Calculated properties

monoclinic As2Ga3In5P6 [Pm, monoclinic], point defect V_P^0 (site 1 of 6), supercell size: 32 atoms, reference: pure elements by LDA (remark: doubtful: it includes the strain energy of another functional's geometry) -> E_form 2.29 eV
Fe3Pt [I4/mmm], (100) surface, 9.1 Å film by PBEsol -> magnetization M 2.17 μ_B/atom
rhombohedral Ba4BrHN2 [R-3m, rhombohedral] by HSE06 -> calculated lowest direct bandgap 2.070 eV
orthorhombic Co2Fe3Mn (100) [Cmmm, orthorhombic], film 7.9 angstroms in thickness by HSEsol -> calculated electronic band gap 0.00 eV
CaGa2Al2 [P4/nmm], (100) surface, 8.6 Å film by WC (remark: doubtful: it includes the strain energy of another functional's geometry) -> surface energy σ 0.84 J m-2
tetragonal Al2NbRhRu2 (110) [P4mm, tetragonal], film 6.5 angstroms in thickness by GAM -> work function Φ 4.47 eV
tetragonal Bi2SSc2Sr2 (100) [I4/mmm, tetragonal], film 12.2 angstroms in thickness by PBEsol -> density of electronic states g(E) within roughly 0.2 eV on either side of the Fermi level 0.965 states/eV per atom
tetragonal AgCuIn2Se4 [I-42m, tetragonal] by PBEsol -> minimum optical phonon frequency ω_min at the Γ point (imaginary modes negative) 38.87 cm⁻¹